First-principles data

r²SCAN with HSE06's shift predicts that Hf0.83Sc0.17O1.915 glass (remark: a learned potential made the glass) has a calculated E_g (Tauc) of 5.60 eV and a refractive index at a wavelength of 633 nm of 2.078. r²SCAN with HSE06's shift gives Ge21Se52Si6Te21 glass (remark: a learned potential made the glass; this method failed a lab check: Tauc gap, between like materials) a calculated E_g (Tauc) of 1.27 eV. r²SCAN with HSE06's shift gives amorphous Sn65Zn18Hf17 oxide (remark: a learned potential made the glass) a calculated E_g (Tauc) of 2.72 eV and a refractive index at a wavelength of 633 nm of 2.047. r²SCAN with HSE06's shift predicts that Si0.71B0.29O1.855 glass (remark: a learned potential made the glass) has a calculated E_g (Tauc) of 8.21 eV and a refractive index at a wavelength of 633 nm of 1.457. r²SCAN with HSE06's shift predicts that amorphous Hf51Zr40Sr9 oxide (remark: a learned potential made the glass) has a calculated E_g (Tauc) of 5.35 eV and a refractive index at a wavelength of 633 nm of 2.079. r²SCAN with HSE06's shift gives Si0.53Ba0.35Al0.12O1.59 glass (remark: a learned potential made the glass) a calculated E_g (Tauc) of 5.99 eV and a refractive index at a wavelength of 633 nm of 1.636. r²SCAN with HSE06's shift predicts that amorphous Ge34Sb27Se39 (remark: a learned potential made the glass; this method failed a lab check: Tauc gap, between like materials) has a calculated E_g (Tauc) of 0.482 eV. r²SCAN with HSE06's shift gives amorphous Ge37Sb24Se39 (remark: a learned potential made the glass; this method failed a lab check: Tauc gap, between like materials) a calculated E_g (Tauc) of 0.397 eV. r²SCAN with HSE06's shift gives Pb0.23Te0.77O1.77 glass (remark: a learned potential made the glass) a calculated E_g (Tauc) of 3.59 eV and a refractive index at a wavelength of 633 nm of 2.214. r²SCAN with HSE06's shift gives Ga0.49Si0.29In0.22O1.645 glass (remark: a learned potential made the glass) a calculated E_g (Tauc) of 3.62 eV and a refractive index at a wavelength of 633 nm of 1.790. r²SCAN with HSE06's shift predicts that SiSrOxNy glass (Si:Sr = 79:21, O:N = 38:62) (remark: a learned potential made the glass) has a calculated E_g (Tauc) of 4.73 eV and a refractive index at a wavelength of 633 nm of 1.856. r²SCAN with HSE06's shift gives amorphous Sn63Si27Zn10 oxide (remark: a learned potential made the glass) a calculated E_g (Tauc) of 2.87 eV and a refractive index at a wavelength of 633 nm of 1.890.